At the DFT (r2SCAN) level, an In atom (bonded to 5 O; 2.26 Å from the defect) at an O vacancy holding one H (charge +1; as H on metal; the missing O was bonded to 4 In; nearest metals In at 2.2 Å, In at 2.3 Å, In at 2.5 Å, In at 2.7 Å and Zn at 2.9 Å) in a-In-Zn-O (cation ratio In:Zn = 5:1) (remark: not checked against measurements; a learned potential made the glass; without the cell's charged background, about 0.2 eV higher per unit of positive charge; with the core hole its sign may differ) shows an initial-state In 1s binding-energy shift (relative to its element's mean in the defect-free film) of 0.09 eV and an initial-state In 1s binding-energy shift (relative to the same atom without the defect) of -0.03 eV.
At the DFT (r2SCAN) level, an In atom (bonded to 5 O; 3.13 Å from the defect) at interstitial H (charge +1; as a hydroxyl; nearest metals Zn at 2.4 Å, In at 2.6 Å, Ga at 2.7 Å, In at 3.1 Å and In at 3.1 Å) in amorphous multicomponent oxide with In, Ga and Zn cations in a mole ratio of 3:1:1 (remark: not checked against measurements; a learned potential made the glass; without the cell's charged background, about 0.2 eV higher per unit of positive charge; with the core hole its sign may differ) shows an initial-state In 1s binding-energy shift (relative to its element's mean in the defect-free film) of -0.10 eV and an initial-state In 1s binding-energy shift (relative to the same atom without the defect) of -0.01 eV.
At the DFT (r2SCAN) level, an In atom (bonded to 5 O and 1 H; to 6 O without the defect; 1.94 Å from the defect) at an O vacancy holding two H (charge +2; as one H on metal and a hydroxyl; the missing O was bonded to 1 In and 3 Zn; nearest metals Zn at 1.9 Å, In at 1.9 Å, Zn at 2.0 Å, Zn at 3.1 Å and Zn at 3.2 Å) in reduced-density amorphous InGaZnO$_4$ (ρ = 4.75 g cm⁻³) (remark: not checked against measurements; a learned potential made the glass; without the cell's charged background, about 0.2 eV higher per unit of positive charge; with the core hole its sign may differ) shows an initial-state In 1s binding-energy shift (relative to its element's mean in the defect-free film) of 0.67 eV and an initial-state In 1s binding-energy shift (relative to the same atom without the defect) of 0.39 eV.
At the DFT (r2SCAN) level, an In atom (bonded to 5 O; 3.91 Å from the defect) at an O vacancy (charge +2; the missing O was bonded to 1 In, 1 Ga and 1 Zn; nearest metals Ga at 2.1 Å, Zn at 2.1 Å, In at 2.3 Å, In at 3.7 Å and In at 3.8 Å) in amorphous multicomponent oxide with In, Ga and Zn cations in a mole ratio of 2:1:1 (remark: not checked against measurements; a learned potential made the glass; without the cell's charged background, about 0.2 eV higher per unit of positive charge; with the core hole its sign may differ) shows an initial-state In 1s binding-energy shift (relative to its element's mean in the defect-free film) of 0.07 eV and an initial-state In 1s binding-energy shift (relative to the same atom without the defect) of 0.11 eV.
At the DFT (r2SCAN) level, an In atom (neighbours O at 2.06, 2.08, 2.15, 2.20, 2.25 and 2.57 Å; nearest metal In at 3.13 Å) in a-In-Ga-O (cation ratio In:Ga = 2:1) (defect-free, quenched sample 1) (remark: not checked against measurements; a learned potential made the glass) shows an initial-state In 1s binding-energy shift (relative to its element's mean in the defect-free film) of -0.10 eV.
According to DFT (r2SCAN), an In atom (neighbours O at 2.10, 2.14, 2.22, 2.25, 2.29 and 2.30 Å; nearest metal In at 3.25 Å) in amorphous In2O3 (defect-free, quenched sample 3) (remark: not checked against measurements; a learned potential made the glass) has an initial-state In 1s binding-energy shift (relative to its element's mean in the defect-free film) of 0.24 eV.
At the DFT (r2SCAN) level, an In atom (bonded to 6 O; 2.93 Å from the defect) at interstitial H (charge +1; as a hydroxyl; nearest metals In at 2.4 Å, Ga at 2.6 Å, In at 2.7 Å, In at 2.9 Å and Ga at 3.2 Å) in a-In-Ga-O (cation ratio In:Ga = 3:1) (remark: not checked against measurements; a learned potential made the glass; without the cell's charged background, about 0.2 eV higher per unit of positive charge; with the core hole its sign may differ) shows an initial-state In 1s binding-energy shift (relative to its element's mean in the defect-free film) of 0.09 eV and an initial-state In 1s binding-energy shift (relative to the same atom without the defect) of 0.05 eV.
According to DFT (r2SCAN), an In atom (with a share of the trapped electrons; neighbours O at 2.14, 2.15, 2.19, 2.25 and 2.41 Å; nearest metal In at 2.85 Å; 1.7 Å from the defect) at an O vacancy (charge 0; the missing O was bonded to 2 In, 1 Ga and 1 Zn; nearest metals In at 1.5 Å, In at 1.7 Å, Ga at 2.3 Å, Zn at 2.9 Å and Ga at 3.4 Å) in amorphous multicomponent oxide with In, Ga and Zn cations in a mole ratio of 3:1:2 (remark: not checked against measurements; a learned potential made the glass; includes a lasting rearrangement of the glass; with the core hole its sign may differ) has an initial-state In 1s binding-energy shift (relative to its element's mean in the defect-free film) of 0.11 eV and an initial-state In 1s binding-energy shift (relative to the same atom without the defect) of 0.35 eV.
At the DFT (r2SCAN) level, an In atom (neighbours O at 2.13, 2.14, 2.16 and 2.17 Å; H at 1.84 Å; nearest metal In at 3.17 Å; 1.84 Å from the defect) at an O vacancy holding two H (charge 0; as two H on metals; the missing O was bonded to 4 In; nearest metals In at 2.2 Å, In at 2.2 Å, In at 2.2 Å, In at 2.3 Å and In at 3.7 Å) in amorphous multicomponent oxide with In, Ga and Zn cations in a mole ratio of 4:1:1 (remark: not checked against measurements; a learned potential made the glass; includes a lasting rearrangement of the glass; with the core hole its sign may differ) shows an initial-state In 1s binding-energy shift (relative to its element's mean in the defect-free film) of 0.57 eV and an initial-state In 1s binding-energy shift (relative to the same atom without the defect) of 0.27 eV.
According to DFT (r2SCAN), an In atom (bonded to 6 O; 3.40 Å from the defect) at an O vacancy (charge +2; the missing O was bonded to 3 In; nearest metals In at 2.1 Å, In at 2.6 Å, In at 3.4 Å, In at 3.5 Å and In at 3.5 Å) in a-In-Zn-O (cation ratio In:Zn = 2:1) (remark: not checked against measurements; a learned potential made the glass; without the cell's charged background, about 0.2 eV higher per unit of positive charge; with the core hole its sign may differ) has an initial-state In 1s binding-energy shift (relative to its element's mean in the defect-free film) of 0.00 eV and an initial-state In 1s binding-energy shift (relative to the same atom without the defect) of 0.31 eV.
At the DFT (r2SCAN) level, an In atom (bonded to 6 O; 3.11 Å from the defect) at interstitial H (charge -1; as H on metal; nearest metals Ga at 1.5 Å, Ga at 2.5 Å, In at 2.6 Å, In at 3.0 Å and In at 3.1 Å) in amorphous multicomponent oxide with In, Ga and Zn cations in a mole ratio of 2:2:1 (remark: not checked against measurements; a learned potential made the glass; usually not the lowest form at this charge; includes a lasting rearrangement of the glass; without the cell's charged background, about 0.2 eV higher per unit of positive charge; with the core hole its sign may differ) shows an initial-state In 1s binding-energy shift (relative to its element's mean in the defect-free film) of 0.22 eV and an initial-state In 1s binding-energy shift (relative to the same atom without the defect) of -0.05 eV.
At the DFT (r2SCAN) level, an In atom (with a share of the trapped electrons; neighbours O at 2.11, 2.18, 2.21 and 2.38 Å; nearest metal Ga at 2.76 Å; 3.03 Å from the defect) at interstitial H (charge -1; as a hydroxyl; nearest metals Zn at 2.7 Å, Ga at 2.7 Å, Zn at 2.7 Å, In at 2.8 Å and In at 3.0 Å) in amorphous multicomponent oxide with In, Ga and Zn cations in a mole ratio of 4:2:3 (remark: not checked against measurements; a learned potential made the glass; metals trap two of the electrons, and in HSE06 such forms are almost never as stable as charge +1; includes a lasting rearrangement of the glass; without the cell's charged background, about 0.2 eV higher per unit of positive charge; with the core hole its sign may differ) shows an initial-state In 1s binding-energy shift (relative to its element's mean in the defect-free film) of 0.37 eV and an initial-state In 1s binding-energy shift (relative to the same atom without the defect) of 0.58 eV.
According to DFT (r2SCAN), an In atom (with a share of the trapped electrons; neighbours O at 2.11, 2.23, 2.25 and 2.27 Å; nearest metal In at 2.83 Å; 3.62 Å from the defect) at interstitial H (charge -1; as a hydroxyl; nearest metals Ga at 2.4 Å, In at 2.8 Å, In at 3.0 Å, In at 3.1 Å and In at 3.1 Å) in amorphous multicomponent oxide with In, Ga and Zn cations in a mole ratio of 10:1:1 (remark: not checked against measurements; a learned potential made the glass; metals trap two of the electrons, and in HSE06 such forms are almost never as stable as charge +1; includes a lasting rearrangement of the glass; without the cell's charged background, about 0.2 eV higher per unit of positive charge; with the core hole its sign may differ) has an initial-state In 1s binding-energy shift (relative to its element's mean in the defect-free film) of 0.44 eV and an initial-state In 1s binding-energy shift (relative to the same atom without the defect) of 0.31 eV.
According to DFT (r2SCAN), an In atom (neighbours O at 2.12, 2.13, 2.15, 2.20 and 2.23 Å; nearest metal Zn at 3.11 Å; 3.04 Å from the defect) at interstitial H (charge +1; as a hydroxyl; nearest metals In at 2.6 Å, Zn at 2.6 Å, In at 2.7 Å, In at 2.9 Å and In at 3.0 Å) in a-In-Zn-O (cation ratio In:Zn = 1:1) (remark: not checked against measurements; a learned potential made the glass; includes a lasting rearrangement of the glass; without the cell's charged background, about 0.2 eV higher per unit of positive charge; with the core hole its sign may differ) has an initial-state In 1s binding-energy shift (relative to its element's mean in the defect-free film) of 0.18 eV and an initial-state In 1s binding-energy shift (relative to the same atom without the defect) of 0.32 eV.
According to DFT (r2SCAN), an In atom (bonded to 5 O; to 4 O without the defect; 2.91 Å from the defect) at interstitial H (charge +1; as a hydroxyl; nearest metals Zn at 2.6 Å, In at 2.8 Å, Zn at 2.8 Å, In at 2.9 Å and Ga at 3.0 Å) in amorphous multicomponent oxide with In, Ga and Zn cations in a mole ratio of 5:1:3 (remark: not checked against measurements; a learned potential made the glass; includes a lasting rearrangement of the glass; without the cell's charged background, about 0.2 eV higher per unit of positive charge; with the core hole its sign may differ) has an initial-state In 1s binding-energy shift (relative to its element's mean in the defect-free film) of 0.31 eV and an initial-state In 1s binding-energy shift (relative to the same atom without the defect) of 0.00 eV.
At the DFT (r2SCAN) level, an In atom (bonded to 6 O; 3.66 Å from the defect) at an O vacancy (charge +2; the missing O was bonded to 1 In and 3 Zn; nearest metals Zn at 2.0 Å, Zn at 2.2 Å, In at 2.4 Å, Zn at 2.7 Å and Zn at 3.3 Å) in a-In-Zn-O (cation ratio In:Zn = 1:2) (remark: not checked against measurements; a learned potential made the glass; includes a lasting rearrangement of the glass; without the cell's charged background, about 0.2 eV higher per unit of positive charge; with the core hole its sign may differ) shows an initial-state In 1s binding-energy shift (relative to its element's mean in the defect-free film) of -0.28 eV and an initial-state In 1s binding-energy shift (relative to the same atom without the defect) of -0.28 eV.
At the DFT (r2SCAN) level, an In atom (bonded to 6 O; 2.46 Å from the defect) at interstitial H (charge +1; as a hydroxyl; nearest metals Ga at 2.3 Å, Zn at 2.5 Å, In at 2.5 Å, Ga at 2.6 Å and Zn at 2.9 Å) in amorphous In-Ga-Zn oxide (In:Ga:Zn = 2:1:2) (remark: not checked against measurements; a learned potential made the glass; without the cell's charged background, about 0.2 eV higher per unit of positive charge; with the core hole its sign may differ) shows an initial-state In 1s binding-energy shift (relative to its element's mean in the defect-free film) of 0.01 eV and an initial-state In 1s binding-energy shift (relative to the same atom without the defect) of 0.00 eV.
At the DFT (r2SCAN) level, an In atom (neighbours O at 2.01, 2.18, 2.25, 2.49 and 2.58 Å; H at 1.82 Å; nearest metal In at 3.04 Å; 1.82 Å from the defect) at an O vacancy holding two H (charge 0; as two H on metals; the missing O was bonded to 3 In; nearest metals In at 2.1 Å, In at 2.1 Å, In at 2.1 Å, Ga at 3.2 Å and Zn at 3.7 Å) in amorphous multicomponent oxide with In, Ga and Zn cations in a mole ratio of 1:2:1 (remark: not checked against measurements; a learned potential made the glass; with the core hole its sign may differ) shows an initial-state In 1s binding-energy shift (relative to its element's mean in the defect-free film) of 0.53 eV and an initial-state In 1s binding-energy shift (relative to the same atom without the defect) of 0.57 eV.
According to DFT (r2SCAN), an In atom (bonded to 6 O; 3.90 Å from the defect) at an O vacancy holding one H (charge -1; as H on metal; the missing O was bonded to 1 In, 1 Ga and 2 Zn; nearest metals Ga at 1.5 Å, Zn at 1.9 Å, Zn at 2.6 Å, In at 2.7 Å and Ga at 3.6 Å) in amorphous multicomponent oxide with In, Ga and Zn cations in a mole ratio of 1:3:2 (remark: not checked against measurements; a learned potential made the glass; it may ionize in a larger cell; metals trap two of the electrons, and in HSE06 such forms are almost never as stable as charge +1; without the cell's charged background, about 0.2 eV higher per unit of positive charge; with the core hole its sign may differ) has an initial-state In 1s binding-energy shift (relative to its element's mean in the defect-free film) of 0.41 eV and an initial-state In 1s binding-energy shift (relative to the same atom without the defect) of -0.23 eV.
At the DFT (r2SCAN) level, an In atom (bonded to 5 O; 3.77 Å from the defect) at an O vacancy holding one H (charge +1; as H on metal; the missing O was bonded to 3 In and 1 Ga; nearest metals Ga at 2.1 Å, In at 2.2 Å, In at 2.3 Å, In at 2.6 Å and Zn at 3.6 Å) in amorphous multicomponent oxide with In, Ga and Zn cations in a mole ratio of 3:2:1 (remark: not checked against measurements; a learned potential made the glass; without the cell's charged background, about 0.2 eV higher per unit of positive charge; with the core hole its sign may differ) shows an initial-state In 1s binding-energy shift (relative to its element's mean in the defect-free film) of 0.31 eV and an initial-state In 1s binding-energy shift (relative to the same atom without the defect) of 0.03 eV.
At the DFT (r2SCAN) level, an In atom (bonded to 5 O; 3.57 Å from the defect) at an O vacancy holding one H (charge -1; as H on metal; the missing O was bonded to 3 In; nearest metals In at 2.1 Å, In at 2.1 Å, In at 2.3 Å, In at 3.5 Å and Zn at 3.5 Å) in a-In-Zn-O (cation ratio In:Zn = 1:5) (remark: not checked against measurements; a learned potential made the glass; it may ionize in a larger cell; metals trap two of the electrons, and in HSE06 such forms are almost never as stable as charge +1; without the cell's charged background, about 0.2 eV higher per unit of positive charge; with the core hole its sign may differ) shows an initial-state In 1s binding-energy shift (relative to its element's mean in the defect-free film) of -0.14 eV and an initial-state In 1s binding-energy shift (relative to the same atom without the defect) of 0.06 eV.
At the DFT (r2SCAN) level, an In atom (with a share of the trapped electrons; neighbours O at 2.15, 2.18 and 2.18 Å; nearest metal In at 3.07 Å; 2.86 Å from the defect) at interstitial H (charge -1; as a hydroxyl; nearest metals Zn at 2.4 Å, Zn at 2.5 Å, In at 2.5 Å, Zn at 2.5 Å and In at 2.9 Å) in amorphous In-Ga-Zn oxide (In:Ga:Zn = 5:1:6) (remark: not checked against measurements; a learned potential made the glass; metals trap two of the electrons, and in HSE06 such forms are almost never as stable as charge +1; includes a lasting rearrangement of the glass; without the cell's charged background, about 0.2 eV higher per unit of positive charge; with the core hole its sign may differ) shows an initial-state In 1s binding-energy shift (relative to its element's mean in the defect-free film) of 0.28 eV and an initial-state In 1s binding-energy shift (relative to the same atom without the defect) of 0.26 eV.
According to DFT (r2SCAN), an In atom (bonded to 6 O; 2.62 Å from the defect) at interstitial H (charge +1; as a hydroxyl; nearest metals Zn at 2.3 Å, Zn at 2.3 Å, Zn at 2.5 Å, Zn at 2.5 Å and In at 2.6 Å) in amorphous In-Zn oxide (In:Zn = 1:3) (remark: not checked against measurements; a learned potential made the glass; without the cell's charged background, about 0.2 eV higher per unit of positive charge; with the core hole its sign may differ) has an initial-state In 1s binding-energy shift (relative to its element's mean in the defect-free film) of 0.02 eV and an initial-state In 1s binding-energy shift (relative to the same atom without the defect) of 0.13 eV.
According to DFT (r2SCAN), an In atom (bonded to 5 O; 3.65 Å from the defect) at an O vacancy (charge +2; the missing O was bonded to 1 In and 2 Ga; nearest metals In at 2.1 Å, Ga at 2.2 Å, Ga at 2.3 Å, Ga at 2.7 Å and Ga at 3.2 Å) in a-In-Ga-O (cation ratio In:Ga = 1:1) (remark: not checked against measurements; a learned potential made the glass; includes a lasting rearrangement of the glass; without the cell's charged background, about 0.2 eV higher per unit of positive charge; with the core hole its sign may differ) has an initial-state In 1s binding-energy shift (relative to its element's mean in the defect-free film) of -0.08 eV and an initial-state In 1s binding-energy shift (relative to the same atom without the defect) of 0.15 eV.